First-principles data

compound & case & functional & remark & infrared band strength per cell for out-of-plane polarisation [km/mol] \\
\hline
α-cristobalite SiO2(101) with 4.9 single silanols per nm² & band of the bend of OH bonded to Si (the higher in wavenumber of 2 such; one mode per cell) at the reacting site after the step Al-O-H* + Hf(NMe2)4 → Al-O-Hf(NMe2)3* + HNMe2 (earlier: AlMe3 monomer binds at O-H and loses Me as CH4, then H2O replaces the grafted group's Me with OH, releasing CH4 (twice)), 1.6 nm² cell & r2SCAN+rVV10 & not checked against measurements; the product may have lower forms & 8.1 \\